First-principles data

GaAlN2 [Ima2] by PET-OMAD-S (machine-learned potential) -> energy relative to the P-4m2 ordering 1.807 meV per atom
Al2PAs [F-43m] by GFN1-xTB (tight binding) (remark: doubtful: it includes the strain energy of another functional's geometry) -> energy relative to the P-4m2 ordering 2.726 meV per atom